Crystal & Space group & System & Functional & Remark & Work function Φ [eV] \\
\hline
Mo2Zn & - & (10-10) film, about 12 Å thick ({211} on the underlying cubic axes), with Nb for the outermost Mo & PBEsol & - & 3.64 \\
ordered WS0.5Te1.5 & Pm, monoclinic & free-standing 2D crystal, 2 ML & LDA & doubtful & 4.49 \\